Calculated properties

With r2SCAN, we obtain for a Zn atom (bonded to 4 O; 3.02 Å from the defect) at an O vacancy holding two H (charge 0; as two H on metals; the missing O was bonded to 1 In, 1 Ga and 1 Zn; nearest metals Ga at 1.7 Å, Zn at 2.0 Å, In at 2.6 Å, Zn at 3.0 Å and In at 3.6 Å) in amorphous InGaZnO4 of low density (5.24 g/cm³) (remark: such values missed their lab check; a learned potential made the glass; includes a lasting rearrangement of the glass) a quadrupole coupling C_Q of ⁶⁷Zn of 26.7 MHz and a field-gradient asymmetry η of 0.62.
With HSE06 (partly with r²SCAN force constants) + T-matrix and Boltzmann transport, we obtain for a substitutional vanadium impurity at the gallium site in beta-Ga₂O₃ (space group C2/m) (octahedral Ga site, charge +2, no free-carrier scattering, 1e20 defects/cm³, averaged over directions) (remark: the same calculation in r2SCAN missed its lab check on dopants that give free carriers; the defect's scattering is probably a little low; the change in the bonds probably reaches beyond the atoms calculated) a lattice thermal conductivity at 200 K of 19.3 W/(m K), a lattice thermal conductivity at 400 K of 9.81 W/(m K) and a lattice thermal conductivity at 600 K of 6.75 W/(m K).
Calculations on the reaction RhCp(CO)2* → Rh(cyclo[CCHCHCHCH])(CO)2* + H* on Rh(211) precovered with 7.9 NH per nm² (1.78 nm² cell) with harmonic transition-state theory on r²SCAN+rVV10//rev-vdW-DF2 (remark: the same calculation in rev-vdW-DF2 missed its lab check on clean surfaces' barriers; an adsorbate's ring lies on the surface, and has nearly left its metal; the barrier may be too low, as DFT didn't follow the whole path; DFT didn't follow the whole path; the saddle is mainly another motion than the bond's breaking; the slab's lower magnetic state isn't used; may be too fast, as any rise to the separated fragments isn't counted) yield a log10 of the forward rate constant in s⁻¹ (200 °C) of 1.1, a log10 of the forward rate constant in s⁻¹ (300 °C) of 3.1 and a log10 of the forward rate constant in s⁻¹ (400 °C) of 4.5.
Calculations on the F-43m GaAs host with tin incorporated at 1.56% of the arsenic lattice positions (3.4×10²⁰ cm⁻³) (periodic array of neutral dopants, at the undoped r2SCAN lattice, no spin-orbit coupling) with TASK on r²SCAN geometries (remark: not checked against measurements; its carriers are neither clearly free nor bound) yield a shift of the conduction band edge on doping (aligned at the host's cores) of 0.033 eV, a spectral weight kept by the conduction band edge of 96 % and a share of the conduction band edge on Sn of 0.2 %.
Calculations on a surface Si atom (bonded to H, 2 Si and Ge, and to B of the adsorbate; 0.2 Å below the adsorbate-free surface's top heavy atom) beside intact adsorbed BH3 on H-terminated Si₀.₅Ge₀.₅(100)-(2×1) (one H per dimer atom) (coverage 0.82 per nm²) with r²SCAN on r²SCAN+rVV10 geometries (remark: one random arrangement of the alloy) yield a Bader charge of Si (ground state) of 0.58 e and a Bader charge of Si (with the core hole, counting its charge) of -0.51 e.
With HSE06, we obtain for the calcium-magnesium pair (Ca_{Al}–Mg_{Al}) in AlN (charge 0, spin 1, about Cs symmetry, nucleus: Mg with 4 N at 2.00 to 2.06 Å, part of the defect, 3.3 Å from the atom with the most spin) (remark: the ground state is unsure) a quadrupole coupling eQVzz/h of ²⁵Mg of 8.45 MHz, a field-gradient asymmetry η of 0.06, a net spin on the atom (in its Voronoi cell) of -0.002 electrons, a net s spin on the atom (in its PAW sphere) of -0.002 electrons, a net p spin on the atom (in its PAW sphere) of -0.001 electrons and a net d spin on the atom (in its PAW sphere) of 0.002 electrons.
With PBEsol on r²SCAN geometries, we obtain for Li migration by the vacancy mechanism in Ru2Al3 (space group I4/mmm) (on Al's site, paired with a vacancy of Al) (remark: not checked against measurements; an upper bound; activation energies built on it missed their lab check) a migration barrier (within the (001) plane) of 0.80 eV, a upper bound on the migration barrier (in all three dimensions) of 2.66 eV and a top of the highest hop in which the guest moves (above the lowest guest-vacancy pair) of 0.28 eV.
Calculations on the gas-phase reaction In(allyl)3 → In(allyl)2 + allyl with a collision-limit estimate on CCSD(T)//PBE0-D3(BJ) (remark: not checked against measurements; the program warned about an electronic state) yield a log10 of an upper bound on the high-pressure rate constant in s⁻¹ (200 °C) of -1.2.